First-principles data

We ran rVV10 on a 2D sheet of SnSb2Se2Te2 in R3m, #160 (1 ML) (remark: doubtful) and found that its ionization potential (IP) is 5.27 eV.
We ran r2SCAN meta-GGA on B at the C position (B_C) (next to 6 Hf) in HfNbAlC in P-3m1, #164 (1 out of 8) and found that its substitution energy E_sub is 1.55 eV.
We ran r2SCAN meta-GGA on WMoGe2Si2 in Cmmm, #65 and found that its lattice parameter along the a axis is 4.624 Å, its cell length b is 8.000 Å and its unit-cell edge length c is 4.614 Å.
We ran rSCAN on a 2D sheet of InI and found that its ionization potential (IP) is 5.13 eV.
We ran HSE06@PBE on a 2D sheet of ordered GaSe0.5S0.5 in P6_3mc, #186 (2-layer slab) and found that its theoretical energy gap is 2.55 eV.
We ran PBE0@PBE on ordered Ge0.5Si0.5O2(1 0 0) surface in P-42_1m, #113 (8.6 Å thick layer) and found that its conduction band minimum below the vacuum level is 4.55 eV.
When La at the Sr position (La_Sr) (12-fold site) in Ruddlesden–Popper Sr3Ti2O7 (1 out of 6) is calculated with GGA-PBE, the substitution energy E_sub is -0.59 eV.
We ran GGA-PBE on InAl4P3As2 in Cm, #8 and found that its shortest interatomic distance is 2.392 Å.
We ran GGA-PBEsol on ordered Hf0.5Zr0.5O2(0 1 0) surface in P2_1/m, #11 (7.2 Å thick layer) (remark: doubtful: it includes the strain energy of another functional's geometry) and found that its surface energy γ is 1.09 J m-2.
When a neutral B interstitial in HfZrTiN3 in P3m1 (24-atom cell) is calculated with r2SCAN meta-GGA, the near-Fermi-level density of states (DOS, window half-width ≈ 0.4 eV) is 0.336 states/eV per atom.
We ran LAK on delafossite AgInO2(11-20) surface (4.9 Å thick layer) (remark: doubtful: it includes the strain energy of another functional's geometry) and found that its surface energy γ is 1.08 J m-2.
We ran HSE06@PBE on GaAl2PAs2(11-20) surface in P3m1, #156 (7.9 Å thick layer) and found that its theoretical minimum direct band gap is 2.112 eV.